First-principles data

[DFT-HSE06] monoclinic ZrO2 [P21/c], Al on Zr's site next to interstitial H, charge -1, spin 1/2, about C1 symmetry, nucleus: Zr with 7 O at 2.03 to 2.31 Å, 3.92 Å from the atom with the most spin (remark: not checked against measurements; this charge is never the stable one): e²qQ/h (⁹¹Zr) = -31.8 MHz, EFG asymmetry parameter η = 0.37